crystal, symmetry, system, functional, remark, bulk modulus K [GPa], measured
InGaSe2, "R3m, no. 160", -, SevenNet-l3i5+D3(BJ) (machine-learned potential), -, 29, -
NiCd4, Im-3m, -, PET-OMat-S (machine-learned potential), -, 53, -
LaPtZnGa, R3m, -, PET-OMAD-S (machine-learned potential), -, 88, -
TaNb3O8, Pmmm, -, MACE-MPA-0 (machine-learned potential), -, 229, -
YAlN2, "P3m1, no. 156", -, PET-OMat-S+D3(BJ) (machine-learned potential), -, 135, -
CdB2CGe, "Pmn2_1, no. 31", -, PET-OMat-S (machine-learned potential), -, 89, -
Y2ScInN4, "P2/m, no. 10", -, PET-MAD-S 1.6 (machine-learned potential), -, 168, -
HfBrCl, P4/nmm, -, PET-OMat-S (machine-learned potential), -, 79, -
AgZn, "P-6m2, no. 187", -, DFT (LDA), -, 122, -
cubic perovskite ScLaO3, Pm-3m, -, SevenNet-0 (machine-learned potential), -, 162, -
RuSbAs, "Pmn2_1, no. 31", -, PET-OMat-S (machine-learned potential), -, 127, -
Si8CGe7, "C2, no. 5", -, GFN1-xTB (tight binding), -, 89, -
InGaNAs, "P3m1, no. 156", -, SevenNet-l3i5 (machine-learned potential), -, 66, -
LuYTa2O8, "C2, no. 5", -, DFT (PBEsol), -, 168, -
YSi2NbO8, "I-4m2, no. 119", -, MACE-MPA-0+D3(BJ) (machine-learned potential), -, 195, -
TaMoSe4, "P-6m2, no. 187", -, rev-vdW-DF2, -, 47, -
CaSrGe2O6, "P4/mmm, no. 123", -, PBE+D3(BJ), -, 161, -
Au, Fm-3m, -, rVV10, -, 131, bulk modulus 167 GPa
Sn3SiC4, "P-43m, no. 215", -, DFT (PBEsol), -, 154, -
W2AlN3, "P3m1, no. 156", -, PET-OMAD-S (machine-learned potential), -, 255, -
rock-salt InN, -, in the unit cell of HfN, DFT (PBEsol), doubtful, 270, "unstrained InN (rocksalt, Fm-3m): bulk modulus 170 GPa"
YAs, "Fm-3m, no. 225", in the unit cell of YSb, DFT (PBE), -, 33, -
dhcp Ag, -, -, MACE-MPA-0 (machine-learned potential), -, 81, "Ag (fcc, Fm-3m): bulk modulus 103 GPa (polycrystal)"
Ti2V, "P-6m2, no. 187", -, SevenNet-0 (machine-learned potential), -, 114, -